Computed values

cubic copper in #225, under [100] uniaxial tensile stress | r2SCAN (remark: past the first instability in r2SCAN) | spacing of the Cu-Cu neighbours stretched most by the load at 10% strain in tension 2.618 Å | spacing of the Cu-Cu neighbours stretched most by the load at 12.5% strain in tension 2.644 Å | spacing of the Cu-Cu neighbours stretched most by the load at 15% strain in tension 2.673 Å | spacing of the Cu-Cu neighbours stretched most by the load at 17.5% strain in tension 2.704 Å | spacing of the Cu-Cu neighbours stretched most by the load at 20% strain in tension 2.734 Å | spacing of the Cu-Cu neighbours stretched most by the load at 22.5% strain in tension 2.766 Å